Simulation summary

Crystal	Space group	Theory	Electron density of states mass [m_e]	Effective density of conduction states at 300 K [per cm³]	Distance to the next conduction band [eV]	Hole mass [m_e]	Hole density of states mass [m_e]	Effective density of valence states at 300 K [per cm³]
CaPaO2N	I4/mcm	r2SCAN	4.9	2.7e+20	0.17	0.98	1.8	6.3e+19